α-cristobalite SiO2(101) with 4.9 single silanols per nm², band of the antisymmetric deformation of CH3 bonded to N (8 modes per cell) at the reacting site after the step O-Mo(NMe2)3* → O-MoH(NMe2)2* + MeN=CH2 (earlier: Mo(NMe2)4 binds at O-H and loses NMe2 as HNMe2), 1.6 nm² cell; PBEsol (remark: not checked against measurements; the product may have lower forms); infrared intensity (per cell, field normal to the surface): 28 km/mol